Simulation summary

formula & space group & system & functional & surface energy [J/m2] \\
\hline
(10$\bar{1}$2) MgSe surface & No. 194 & - & r2SCAN+rVV10 & 0.82 \\
Cu3Ta7O19 & P-1 & (101) surface & r2SCAN+U & 1.24 \\
(20$\bar{1}$) C$_5$Nb$_5$Zr surface & No. 12 & - & r2SCAN meta-GGA & 1.93 \\
(10$\bar{1}$0) ordered Ge$_{0.125}$Si$_{0.875}$C surface & No. 156 & - & r2SCAN meta-GGA & 2.49 \\
(210) Fe$_3$Pt surface & No. 223 & - & r2SCAN meta-GGA & 2.22 \\
(10$\bar{1}$) Cs$_2$Li$_2$O$_4$Sn surface & No. 2 & - & r2SCAN meta-GGA & 0.39 \\
(11$\bar{2}$1) Mo$_6$TiV$_2$ surface & No. 162 & - & r2SCAN meta-GGA & 3.15 \\
(110) B$_2$N$_3$Ni$_2$Y$_3$ surface & No. 139 & ISPIN = 1 & r2SCAN meta-GGA & 1.53 \\
half-Heusler TiNiGe & F-43m & (100) surface, no spin & r2SCAN meta-GGA & 2.37 \\
BeCN2 & Amm2 & (010) surface & r2SCAN+rVV10 & 0.19 \\
(101) AlO$_6$ScTe surface & No. 102 & - & r2SCAN meta-GGA & 1.49 \\
(001) Be$_2$SiTe$_4$ surface & No. 82 & - & r2SCAN+rVV10 & 0.60 \\